Computed values

| compound | system | method | distance between the aluminum and hydrogen atoms [Å] | distance between the aluminum and fluorine atoms [Å] | distance between the aluminum and chlorine atoms [Å] | θ_Cl-Al-F [°] | θ_Cl-Al-H [°] | θ_F-Al-H [°] |
|---|---|---|---|---|---|---|---|---|
| gaseous AlHFCl | name: chlorofluorohydridoaluminium | ωB97X-D3(BJ) | 1.558 | 1.646 | 2.078 | 118 | 122 | 120 |